DFT results

| Formula | Space group | Case | Theory | Remark | Result |
|---|---|---|---|---|---|
| rhodium silicide | Pnma | substitutional Os on the Si site ($\mathrm{Os_{Si}}$) | RPBE on r2SCAN geometries | not checked against measurements | solution energy of Os relative to bulk Os and bulk Si 4.19 eV |
| hafnium carbide | Fm$\bar{3}$m | substitutional In on the Hf site ($\mathrm{In_{Hf}}$), rich limits set by the pure elements or spontaneous vacancies, ignoring other compounds | PBEsol on r2SCAN geometries | not checked against measurements | defect formation energy of dissolved In, Hf-rich chemical potentials, bulk In reference 5.58 eV; defect formation energy of dissolved In, C-rich chemical potentials, bulk In reference 4.36 eV |
| ruthenium monosilicide | Pm$\bar{3}$m | substitutional Re on the Ru site ($\mathrm{Re_{Ru}}$) | optB86b-vdW on r2SCAN geometries | not checked against measurements | solution energy of Re relative to bulk Re and bulk Ru 0.67 eV |
| single Rh interstitial in H-free a-SiOC containing 9% C | - | charge +3, Fermi level at mid-gap, mean over cells' lowest sites | HSE06 on r2SCAN geometries | not checked against measurements; the glass is a bond-switching model | formation energy with μ_Rh set to the energy of an isolated Rh atom 3.70 eV |
| added Ta atom in a-Si$_3$N$_4$ | - | charge +2, Fermi level at mid-gap, mean over cells' lowest sites | PBEsol on r2SCAN geometries | not checked against measurements; a learned potential made the glass; the guest binds to a flaw of the glass in some cells | insertion energy relative to bulk Ta 1.88 eV; formation energy with μ_Ta set to the energy of an isolated Ta atom -7.05 eV |
| Ni$_2$Al$_3$ | P$\bar{3}$m1 | substitutional Nb on the Ni site ($\mathrm{Nb_{Ni}}$) | RPBE on r2SCAN geometries | not checked against measurements; may not be converged with the cell's size | solution energy of Nb relative to bulk Nb and bulk Ni 3.51 eV |
| Au | Fm-3m | Li on Au's site | r²SCAN | not checked against measurements | heat of solution of Li from bulk lithium -1.40 eV |
| ScAl | Pm$\bar{3}$m | substitutional Pd on the Al site ($\mathrm{Pd_{Al}}$) | r²SCAN | not checked against measurements | solution energy of Pd relative to bulk Pd and bulk Al -0.63 eV |